We ran PBE+D3(BJ) on V substituting for Mo (site 3 of 3) in WMo3S4Se4 in Cm (8.33% V) and found that its a is 25.26 Å, its cell parameter along the b axis is 3.221 Å, its cell parameter along the c axis is 5.569 Å, its doped-site bond distance d<sub>avg</sub>, averaged over the 6 nearest neighbours is 2.393 Å and its change in cell volume per atom is -0.668 %. When a neutral v<sub>P</sub> center (site 3 of 4) in orthorhombic Al<sub>2</sub>InP<sub>3</sub> in Pmm2 (24-atom cell, from the pure elements) is calculated with r2SCAN, the E<sub>form</sub> is 3.97 eV.